DFT results

At the r²SCAN level, H at an interstitial site in amorphous In-Al-Zn oxide (In:Al:Zn = 3:1:2 at. ratio) (N = 154 atoms, sample 1, E$_{F}$ − E$_{CBM}$ = 0, with respect to ½H$_{2}$) (remark: a learned potential made the glass; not checked against measurements) shows a formation energy at the most stable site (charge +1) of -1.16 eV and a formation energy at the most stable site (charge -1, counting only the hydride at -1) of 0.95 eV.